First-principles data

* shandite-type Pd<sub>3</sub>Pb<sub>2</sub>S<sub>2</sub>, compare: structure: LDA DFT-LDA atomic volume 19.50 Å³ per atom, formation energy in the local density approximation -0.457 eV atom⁻¹
* Li<sub>2</sub>Y<sub>2</sub>Ge<sub>3</sub> [Cmcm]: r²SCAN average volume per atom 19.1 Å³ per atom
* Li<sub>31</sub>Zr<sub>16</sub>N<sub>31</sub> [Cm]: r²SCAN average volume per atom 10.4 Å³ per atom
* Ti<sub>2</sub>Fe<sub>4</sub>GeSi [P4/mmm]: GGA-PBEsol theoretical E<sub>g</sub> 0.22 eV
* Na<sub>3</sub>B<sub>3</sub>Te<sub>2</sub>O<sub>12</sub> [Ia-3d]: r²SCAN compression modulus 179 GPa
* Ti5AlPb2 [P4/mmm], face: (0 0 1): a learned potential, on slabs that it relaxed and DFT didn't area-weighted surface energy of the Wulff shape (MLIP-relaxed slabs, no DFT relaxation) 1.30 J m⁻², Wulff area fraction of the main facet family from slabs relaxed with a machine-learning potential but not with DFT 37 %, flatness of the equilibrium crystal shape from slabs relaxed with a machine-learning potential rather than DFT 1.04, elongation of the equilibrium crystal shape from slabs relaxed with a machine-learned potential rather than DFT 1, sphericity Ψ of the Wulff construction from slabs optimized with a machine-learned interatomic potential and not with DFT 0.95, Wulff area fraction of {001} from slabs relaxed with a machine-learned potential and not with DFT 16 %
* MnFe2Sb2(PO4)5(SO4) [P1]: r2SCAN+U theoretical minimum vertical gap between the valence and conduction bands 1.55 eV, theoretical band gap with SOC 0.25 eV
* La<sub>4</sub>AlN<sub>3</sub> [P4/nmm]: r²SCAN mass density 6.12 g/cm3, atomization energy per atom 5.46 eV atom⁻¹, D(E<sub>F</sub>) 0.354 per eV per atom
* Ca<sub>2</sub>MgPd<sub>2</sub> [Immm]: r²SCAN enthalpy of formation -0.66 eV atom⁻¹
* SrZnGe [P6<sub>3</sub>/mmc]: r²SCAN G 41 GPa, Young's modulus E 98 GPa
* MnIr<sub>2</sub>Al<sub>4</sub> [I4/mmm], non-spin-polarized: r²SCAN mass density 9.76 g/cm3, atomization energy per atom 5.13 eV atom⁻¹, D(E<sub>F</sub>) 0.681 per eV per atom
* alpha-BaCu<sub>2</sub>Se<sub>2</sub>(210) slab: r²SCAN valence band maximum below the vacuum level 4.07 eV
* ZrAl2Si [I4/mmm], (110) surface: r²SCAN E<sub>surf</sub> 1.41 J m⁻²
* NaBiS<sub>2</sub>(22-1) slab [C2/c]: r²SCAN E<sub>surf</sub> 0.30 J m⁻²
* Nb<sub>4</sub>MoSi<sub>3</sub> [I4/mcm]: r²SCAN G 117 GPa, Young's modulus E 296 GPa
* Y2W5O2 [I4/mmm], (109) surface: r2SCAN+rVV10 E<sub>surf</sub> 2.78 J m⁻²